Simulation summary

| Compound | System | Theory | Remark | Result |
|---|---|---|---|---|
| P4mm PbTiO₃(001) slab between two SrO-terminated SrRuO₃(001) electrodes held at the same potential | 9 cation planes thick, ending in TiO2, cubic perovskite SrRuO3 strained to fit the film, abrupt single-domain model, polarity named as it started, at the interface that the polarization points away from | r²SCAN+rVV10 | not checked against measurements; the film lost most of its polarization as it relaxed | N_contacts/A for Ti(film)–O(electrode) 6.6 per nm²; closest Ti(film)···O(electrode) contact 1.93 angstrom; mean contact distance d(Ti_film–O_electrode) 1.93 angstrom; N_contacts/A for O(film)–Sr(electrode) 26.6 per nm²; closest O(film)···Sr(electrode) contact 2.72 angstrom; mean contact distance d(O_film–Sr_electrode) 2.72 angstrom |
| P4mm BaTiO₃(001) slab between two SrO-terminated SrRuO₃(001) electrodes held at the same potential | 21 cation planes thick, ending in TiO2, cubic perovskite SrRuO3 strained to fit the film, abrupt single-domain model, at the interface that the polarization points away from | r²SCAN+rVV10 | not checked against measurements | N_contacts/A for Ti(film)–O(electrode) 6.4 per nm²; closest Ti(film)···O(electrode) contact 1.99 angstrom; mean contact distance d(Ti_film–O_electrode) 1.99 angstrom; N_contacts/A for O(film)–Sr(electrode) 25.4 per nm²; closest O(film)···Sr(electrode) contact 2.69 angstrom; mean contact distance d(O_film–Sr_electrode) 2.69 angstrom |
| P4mm PbZr₀.₅Ti₀.₅O₃(001) slab between two SrO-terminated SrMoO₃(001) electrodes held at the same potential | 17 cation planes thick, ending in (Zr,Ti)O2, ordered alloy, cubic perovskite SrMoO3 strained to fit the film, abrupt single-domain model, at the interface that the polarization points toward | r²SCAN+rVV10 | not checked against measurements | N_contacts/A for Ti(film)–O(electrode) 3.1 per nm²; closest Ti(film)···O(electrode) contact 1.84 angstrom; mean contact distance d(Ti_film–O_electrode) 1.84 angstrom; N_contacts/A for Zr(film)–O(electrode) 3.1 per nm²; closest Zr(film)···O(electrode) contact 1.99 angstrom; mean contact distance d(Zr_film–O_electrode) 1.99 angstrom |